When the reaction [C5HF6O2]* + MoO2Cl2 → Cl* + [C5HF6O2]MoO2Cl* at a full inhibitor layer of hexafluoroacetylacetone (enol) (bound by Hhfac → C5HO2F6* + ½ H2; 2.6 per nm²) on clean (110) surface of molybdenum (at a gas pressure of 10 Pa, in a 1.54 nm² simulation cell) is calculated with transition-state theory on optB88-vdW//r²SCAN+rVV10 (remark: not checked against measurements; no saddle was found; the product can fall back, so it assumes a further step that takes 1 s; the products lie above the transition state; with estimated vibrations), the log10 of the net rate per site in s⁻¹, ignoring competing reactions (250 °C) is -21.8, the log10 of the net rate per site in s⁻¹, ignoring competing reactions (400 °C) is -20.1 and the log10 of the net rate per site in s⁻¹, ignoring competing reactions (550 °C) is -19.0.
When N_{i} in α-quartz silicon dioxide (net spin moment: 1 μB for charge -2, 0 μB for charge -3, metastable defect configuration for charge -3) is calculated with HISS (remark: one charge is never the lowest (negative U); an unsure charge correction; this method missed its lab check), the transition level above valence band (-2/-3) is 7.55 eV and the transition level below conduction band (-2/-3) is 1.42 eV.
We ran harmonic transition-state theory on RPBE//rev-vdW-DF2 on the reaction CHNH2* → NH2* + CH* on Al/Ir-terminated IrAl(110) and found that its log10 of the forward rate constant in s⁻¹ (200 °C) is 1.5, its log10 of the forward rate constant in s⁻¹ (300 °C) is 3.5, its log10 of the forward rate constant in s⁻¹ (400 °C) is 5.0 and its log10 of the backward rate constant in s⁻¹ (300 °C, per site at unit coverages) is 6.9.
We ran CCSD(T)//ωB97X-D3(BJ) on the appearance of H⁺ from gaseous AlH2(PH3) under electron impact (co-products: AlH(PH3) + 2 e⁻) (remark: not checked against measurements) and found that its thermochemical threshold energy at 0 K is 15.98 eV.
We ran GGA-PBEsol on the Σ43 (761)[-111] symmetric tilt grain boundary in diamond-cubic Si (remark: not checked against measurements; may depend on the cell's size) and found that its work of separation is 2.67 J/m².
We ran rev-vdW-DF2 on BHCl* → BCl* + H* on W(110) (remark: not checked against measurements) and found that its reaction energy (each species adsorbed separately) is -0.22 eV.
We ran HSE06 + Boltzmann transport with a constant mean free path on CaPdSn2 in Cmcm, no. 63 (relaxed using the r2SCAN functional, a the shortest axis and b the longest) (remark: not checked against measurements) and found that its transverse orbital magnetoresistance Δρ/ρ (averaged over three axes, with field times mean free path at 100 T nm) is 1.8 %, its transverse orbital magnetoresistance Δρ/ρ (averaged over three axes, with field times mean free path at 1000 T nm) is 38 %, its longitudinal orbital magnetoresistance Δρ/ρ (averaged over three axes, with field times mean free path at 100 T nm) is 0.69 % and its longitudinal orbital magnetoresistance Δρ/ρ (averaged over three axes, with field times mean free path at 1000 T nm) is 15 %.
We ran HSE06 ΔSCF on r²SCAN geometries on the F_{C}-V_{C} complex in 4H-carborundum (4H polytype, charge +1, on the C site with 4 Si at 1.89 Å and the C site with 4 Si at 1.88 to 1.90 Å, atom: Si with 1 F at 1.64 Å, 2 C at 1.83 Å and 1 Si at 2.43 Å, 1.6 Å from the defect) (remark: such values missed their lab check; the frozen core may make Si's shifts 10 to 20% too large) and found that its core-level Si 2p binding-energy shift (relative to the same site in the perfect crystal) is 0.62 eV and its core-level Si 2p binding-energy shift (relative to the mean over Si's sites in the perfect crystal) is 0.64 eV.
When the aqueous cleavage of the Ge-Ge bond of Ge(GeH3)(SiH3)(OH)-GeH3 (a cluster model of SiGe) by OH⁻ (3 further explicit waters, etchant at 1 mol/L, associative path) is calculated with LC-ωPBE-D3(BJ)/SMD//B3LYP-D4 (remark: this method missed its lab check), the Gibbs energy of the reactant complex relative to the separated reactants (25 °C) is 15.1 kJ/mol, the Gibbs energy of the first transition state relative to the separated reactants (Ge-O forms and H transfer, 25 °C) is 36.5 kJ/mol, the Gibbs energy of the first intermediate relative to the separated reactants (adduct, 25 °C) is 36.4 kJ/mol, the Gibbs energy of the second transition state relative to the separated reactants (Ge-Ge breaks, 25 °C) is 86.6 kJ/mol, the Gibbs energy of the second intermediate relative to the separated reactants (with the bond broken and a new group on the center, 25 °C) is 74.7 kJ/mol and the Gibbs energy of the third transition state relative to the separated reactants (H transfer, 25 °C) is 92.5 kJ/mol.
We ran r²SCAN-D4//ωB97X-D3(BJ) on the electron-induced fragmentation of a free Ti(SH) molecule into a singly charged titanium cation, neutral SH and 2 outgoing electrons (remark: not checked against measurements) and found that its thermochemical threshold energy at 0 K is 10.02 eV.
When CH3OH* → CH2OH* + H* on the Al-terminated RuAl(100) surface is calculated with optB88-vdW//rev-vdW-DF2 (remark: the same calculation in rev-vdW-DF2 missed its lab check), the activation barrier from the adsorbed reactant is 1.50 eV and the energy of the transition state relative to the gas-phase reactant is 0.71 eV.
We ran rev-vdW-DF2 on trifluoroacetylacetone (enol) adsorbed on bare Ir(111) (molecularly adsorbed at 0.98 per nm²) and found that its shortest bond from adsorbate C to surface Ir is 2.13 Å.
When an isolated pair of neutral Li and Pb atoms (lowest electronic state found, relative to the separate atoms) is calculated with scalar-relativistic MP2 (remark: not checked against measurements; lacks spin-orbit coupling, which matters here), the interaction energy (2.2 Å apart) is -1.034 eV.
When a Cl atom (in Cl4W; bonded to W; one of 2 alike) of reacted WCl6 (split into Cl4W (on Ni and Si) and 2 × Cl (on Si)) on pristine (010) facet of Pnma NiSi (smallest lattice constant b) (surface concentration Γ = 0.89 nm⁻²) is calculated with PBEsol ΔSCF on r²SCAN+rVV10 geometries (remark: not checked against measurements; the thin slab distorts; the surface is metastable, as it has a lower form; other products may be lower), the core-level Cl 2p3/2 binding-energy shift (relative to Cl bonded to W in gaseous WCl6, after adding the adsorbate-free surface's work function) is -2.84 eV.
We ran CCSD(T)//ωB97X-D3(BJ) on the appearance of Br⁺ from gaseous CBr2I under electron impact (co-products: CBrI + 2 e⁻) (remark: not checked against measurements) and found that its thermochemical threshold energy at 0 K is 13.97 eV.
When the gas-phase dissociative ionization e⁻ + RuCpEt(CO) → RuCpEt⁺ + CO + 2 e⁻ is calculated with B2GP-PLYP-D3(BJ)//ωB97X-D3(BJ) (remark: not checked against measurements), the thermochemical threshold energy at 0 K is 9.02 eV.